Calculated properties

When an O atom (bonded to 1 In, 1 Ga and 1 Zn at 1.88 to 2.22 Å) in underdense amorphous InGaZnO4 of density 5.24 g/cm³ (defect-free, quenched sample 1) is calculated with HSE06 on r2SCAN geometries (remark: such values missed their lab check; a learned potential made the glass; the sign means little, as η is near 1), the ¹⁷O NMR quadrupolar coupling parameter C_Q is -5.49 MHz.